Computed values

With GGA-PBEsol, we obtain for BaAg2GeSi (I4mm) a DOS near EF (about ±0.2 eV) of 0.362 states/eV per atom.
Calculations on V3TaTi2C4 (P-3m1) (at 4 GPa) with GGA-PBEsol yield a DOS near EF (about ±0.2 eV) of 0.535 states/eV per atom, a spin polarization near EF of 4.44 % and a highest spin moment of any atom of 0.484 Bohr magnetons.
With HISS, we obtain for Pb2PtLaSi (I4mm) a DOS near EF (about ±0.2 eV) of 0.228 states/eV per atom.
Calculations on HfSi (Cmmm) with optB88-vdW yield a DOS near EF (about ±0.2 eV) of 0.437 states/eV per atom and a Fermi velocity averaged over the Fermi surface of 5.377 10⁵ m/s.
With DFT-LDA, we obtain for V2Al (Cmcm) a DOS near EF (about ±0.2 eV) of 0.882 states/eV per atom.
With HSE06+D3(BJ), we obtain for TaSnTiS6 (P3m1) (-0.5% uniaxial strain along [11-20]) a DOS near EF (about ±0.2 eV) of 0.225 states/eV per atom, an E_strain of 0.211 meV per atom and a longitudinal stress in uniaxial tension (+) or compression (−) of -0.769 GPa.
With r2SCAN meta-GGA, we obtain for AuTa4C2As (P-6m2) (+1.6% biaxial strain in the (0001) plane, other dimensions held) (remark: doubtful: the average over energy may be far from the value at the Fermi level itself, and can even change the other way) a DOS near EF (about ±0.2 eV) of 0.305 states/eV per atom.
Calculations on a 2D slab of NbS2 (+2% uniaxial strain in its plane, at right angles to a shortest lattice vector) with WC yield a DOS near EF (about ±0.2 eV) of 0.626 states/eV per atom, an E_strain of 3.479 meV per atom and a 2D uniaxial stress σ (positive in tension) of 1.724 N/m.